Computed values

Q: What does PBE0-D3(BJ) give for the gas-phase reaction WOBr4 → WBr4 + O (remark: not checked against measurements)?
A: The bond strength as the dissociation enthalpy at T = 298 K is 551.4 kJ mol⁻¹ and the reaction entropy ΔS$_{r}$ (298 K, 1 bar) is 147 J/(mol K).

Q: What does PBE0-D3(BJ) give for the gas-phase reaction Pt(C2H4)(CO)3 → Pt(CO)3 + C2H4 (remark: not checked against measurements)?
A: The bond strength as the dissociation enthalpy at T = 298 K is 32.7 kJ mol⁻¹ and the reaction entropy ΔS$_{r}$ (298 K, 1 bar) is 138 J/(mol K).

Task: estimate the ωB97M-V//PBE0-D3(BJ) result for the gas-phase reaction BiCl → Bi + Cl (remark: not checked against measurements; spin-orbit coupling is treated only roughly).
Answer: bond strength as the dissociation enthalpy at T = 298 K 299.1 kJ mol⁻¹, free energy change ΔG for the reaction at 298 K, 1 bar 270 kJ mol⁻¹, free energy change ΔG for the reaction at 500 K, 1 bar 250 kJ mol⁻¹ and free energy change ΔG for the reaction at 700 K, 1 bar 230 kJ mol⁻¹

Task: estimate the r2SCAN-D4//PBE0-D3(BJ) result for the gas-phase reaction Ta(NtBu)Me3 → Ta(NtBu)Me2 + Me.
Answer: bond strength as the dissociation enthalpy at T = 298 K 320.6 kJ mol⁻¹

Q: What does ωB97M-V//PBE0-D3(BJ) give for the gas-phase reaction SnCl3(hmds) → SnCl3 + hmds (hmds: bis(trimethylsilyl)amido) (remark: not checked against measurements)?
A: The bond strength as the dissociation enthalpy at T = 298 K is 330.4 kJ mol⁻¹, the free energy change ΔG for the reaction at 298 K, 1 bar is 265 kJ mol⁻¹, the free energy change ΔG for the reaction at 500 K, 1 bar is 220 kJ mol⁻¹ and the free energy change ΔG for the reaction at 700 K, 1 bar is 175 kJ mol⁻¹.

Task: estimate the PBE0-D3(BJ) result for the gas-phase reaction GaBr3(AsH3) → GaBr3 + AsH3 (remark: this method missed its lab check).
Answer: bond strength as the dissociation enthalpy at T = 298 K 52.6 kJ mol⁻¹ and reaction entropy ΔS$_{r}$ (298 K, 1 bar) 139 J/(mol K)

Task: estimate the ωB97M-V//PBE0-D3(BJ) result for the gas-phase reaction Mn(CF3)(CO)5 → Mn(CF3)(CO)4 + CO (remark: this method missed its lab check).
Answer: bond strength as the dissociation enthalpy at T = 298 K 137.5 kJ mol⁻¹, free energy change ΔG for the reaction at 298 K, 1 bar 95 kJ mol⁻¹, free energy change ΔG for the reaction at 500 K, 1 bar 65 kJ mol⁻¹ and free energy change ΔG for the reaction at 700 K, 1 bar 35 kJ mol⁻¹

Task: estimate the r2SCAN-D4//PBE0-D3(BJ) result for the gas-phase reaction SiMe3(SiMe3) → SiMe3 + SiMe3.
Answer: bond strength as the dissociation enthalpy at T = 298 K 303.2 kJ mol⁻¹

Q: What does ωB97M(2)//PBE0-D3(BJ) give for the gas-phase reaction TaCl4(OSiH3) → TaCl4 + OSiH3 (remark: not checked against measurements)?
A: The bond strength as the dissociation enthalpy at T = 298 K is 456.6 kJ mol⁻¹.

Q: What does ωB97M-V//PBE0-D3(BJ) give for the gas-phase reaction Mo(CO)3 → Mo(CO)2 + CO (remark: this method missed its lab check)?
A: The bond strength as the dissociation enthalpy at T = 298 K is 231.1 kJ mol⁻¹, the free energy change ΔG for the reaction at 298 K, 1 bar is 181 kJ mol⁻¹, the free energy change ΔG for the reaction at 500 K, 1 bar is 145 kJ mol⁻¹ and the free energy change ΔG for the reaction at 700 K, 1 bar is 110 kJ mol⁻¹.

Task: estimate the ωB97M-V//PBE0-D3(BJ) result for the gas-phase reaction SiH3(NHiPr) → SiH3 + NHiPr (remark: not checked against measurements).
Answer: bond strength as the dissociation enthalpy at T = 298 K 407.3 kJ mol⁻¹, free energy change ΔG for the reaction at 298 K, 1 bar 357 kJ mol⁻¹, free energy change ΔG for the reaction at 500 K, 1 bar 321 kJ mol⁻¹ and free energy change ΔG for the reaction at 700 K, 1 bar 286 kJ mol⁻¹

Task: estimate the CCSD(T)//PBE0-D3(BJ) result for the gas-phase reaction BCl2(NMe2) → BCl2 + NMe2 (remark: not checked against measurements).
Answer: bond strength as the dissociation enthalpy at T = 298 K 524.2 kJ mol⁻¹